YRuSn2, (001) surface slab, about 11 Å thick (on the ordered crystal's own axes), with In for the outermost Sn | DFT-r2SCAN | calculated band gap: 0.00 eV
Cd2Hg2SSe3 (space group P3m1), (11-20) surface, 6.4 Å film | DFT (LDA) | calculated band gap: 1.62 eV
CaMgP (space group I4/mmm), (1 0 0) facet, 8.2 Å film | DFT-HSE06 | calculated band gap: 0.29 eV
Hg3STe2 (space group Imm2), (1 0 0) facet, 8.9 Å film | DFT-HSE06 | calculated band gap: 1.43 eV